Computed values

| formula | symmetry | system | functional | remark | result |
|---|---|---|---|---|---|
| Sr5Bi3O12 | P-1 | - | DFT-r2SCAN | - | incompressibility 112 GPa |
| magnesium tantalate(101̄1) surface | P3̄1m, no. 162 | - | DFT-r2SCAN | - | surface formation energy 0.77 J/m2 |
| NbPt₅Si | P4/mmm, no. 123 | - | r²SCAN+rVV10 | - | net magnetic moment μ 0.00 Bohr magnetons per atom |
| NaTaN₂(101̄4) surface | R3̄m, no. 166 | - | r²SCAN+rVV10 | - | ionization potential 4.27 eV |
| Ba₂PdGe₂Si | Pmm2, no. 25 | - | r²SCAN+rVV10 | - | enthalpy of formation -0.69 eV/atom |
| TiTeO5 | P21/c | - | DD-r²SCANH with spin-orbit coupling | - | Eg^dir − Eg (DD-r2SCANH) 0.15 eV |
| K2TaVN4 | Pbca | - | DFT-r2SCAN | - | enthalpy of formation -1.03 eV/atom |
| OsIrSiP₇(121̄) surface | P2₁, no. 4 | - | DFT-r2SCAN | may be polar | surface formation energy 1.40 J/m2 |
| Li4Ca4Sb3As | Pm | - | the study of doping limits (r²SCAN+rVV10, against HSE06's band edges) | - | EC − EF at the n-type doping limit -0.27 eV; p-type Fermi-level pinning energy above the valence-band maximum -0.89 eV |
| Sc2TeO6 | P321 | - | G0W0 from r²SCAN | - | theoretical Eg (G0W0) 5.78 eV |
| Cu2AuZn3 | Immm | (112) surface | DFT-r2SCAN | - | work function φ 4.47 eV |
| LiPt₃Cu | P3m1, no. 156 | - | DFT-r2SCAN | - | net magnetic moment μ 0.00 Bohr magnetons per atom |
| MnCo₃B₄(001) surface | Pm, no. 6 | slab: large | DFT-r2SCAN | - | adsorption energy of H₂O calculated with the r²SCAN functional -0.73 eV |
| Cs₄Ta₃VN₈(112) surface | P4̄, no. 81 | - | DFT-r2SCAN | may be polar | surface formation energy 1.41 J/m2 |
| Ba3MgAu5 | P-62m | - | DFT-r2SCAN | - | theoretical electronic band gap 0.00 eV |
| Ba3Mo2O6N2 | R-3m | - | DFT-r2SCAN | - | density ρ 5.45 g/cc; energy relative to competing phases 9 meV atom⁻¹; E_coh 5.74 eV/atom |
| CsRbNi12In14 | R3m | - | r²SCAN+rVV10 | - | V/N 20.0 Å3/atom |
| Bi₂B₃Br₃(011̄) surface | P1, no. 1 | - | r²SCAN+rVV10 | - | surface formation energy 0.16 J/m2 |
| NaLiAl₂O₄ | P2/m, no. 10 | - | DFT-r2SCAN | - | theoretical electronic band gap 6.57 eV |
| Tl₄Au₃Te₄ | C2/m, no. 12 | - | r²SCAN+rVV10 | - | V/N 30.1 Å3/atom |
| Zr₃Ti₃Pb₂B | P6̄2m, no. 189 | - | DFT-r2SCAN | - | enthalpy of formation -0.42 eV/atom |
| Ga₈Al₇Ge₂SiAs₁₄(100) surface | Fmm2, no. 42 | - | DFT-r2SCAN | on the Ga2Al2GeAs3 side of (100), N next to Al, H to Ge | NH₃ dissociation barrier relative to the adsorbed molecule at the r2SCAN level 1.00 eV; r2SCAN transition-state energy for NH₃ dissociation -0.58 eV; E_ads(dissociated NH₃, adjacent fragments, r2SCAN) -0.94 eV |
| NaBaBi(BO3)2 | R-3 | - | r²SCAN+rVV10 | - | net magnetic moment μ 0.00 Bohr magnetons per atom |
| TlBa₆Lu₂Ta₃O₁₈ | I4/m, no. 87 | - | HSEsol | - | net magnetic moment μ 0.00 Bohr magnetons per atom |
| Zn₄S₃Cl₂ | I4̄m2, no. 119 | - | r²SCAN+rVV10 | - | incompressibility 37 GPa |
| Nb2Se3 | P21/m | (10-1) surface | DFT-r2SCAN | - | surface formation energy 0.15 J/m2 |
| Ca₂AuSi₃ | Fmmm, no. 69 | - | DFT-r2SCAN | - | enthalpy of formation -0.69 eV/atom |
| KNbTeO₆ | P312, no. 149 | - | DFT-r2SCAN | - | enthalpy of formation -1.98 eV/atom |
| SbO(SO4)F | P21/c | - | r²SCAN+rVV10 | - | electron density-of-states effective mass 0.96 m0; DOS effective mass md* for holes 14.60 m0; minimum interband spacing to the next-higher band over near-edge electron states 0.51 eV; minimum directional electron effective mass 0.63 m0; effective electron mass mn* in the direction of largest mass 1.54 m0; abs(Ec↑ − Ec↓) 0.00 eV |
| Y₃BiO₆ | R3̄, no. 148 | - | DFT-r2SCAN | - | static relative permittivity 21.7 |
| Sr2Ca3V3O13 | P1 | - | r²SCAN+U | - | density ρ 3.70 g/cc; energy relative to competing phases 0 meV atom⁻¹ |
| Sr₂Nd₂O₅ | Cmcm, no. 63 | - | DFT-r2SCAN | - | enthalpy of formation -3.30 eV/atom |